At the r2SCAN+SOC level, CoNi₂Al₃ (P4/mmm) shows a spin magnetisation of 0.16 T. According to DFT-r2SCAN, full-Heusler Co₂FeGa (remark: metallic, and in good metals electrons carry most of the heat) has an electronic thermal conductivity by Wiedemann Franz at 300 K (PBEsol) of 120 W/(m K), a bulk over shear modulus of 1.93, a longitudinal sound speed of 6.22 km/s, a transverse sound speed of 3.44 km/s, a mean sound speed of 3.84 km/s, a Debye temperature of 507 K and a minimum lattice thermal conductivity of 1.4 W/(m K). At the DFT-r2SCAN level, CrFeSb₄ (P2/m) shows a sizes of spin moments (with spin-orbit coupling, Cr) of 3.09 μB and a sizes of spin moments (with spin-orbit coupling, Fe) of 1.52 μB. According to DFT-r2SCAN, NbZn (P4/mmm) has a nearest neighbours (Nb–Zn) of 2.81 Å.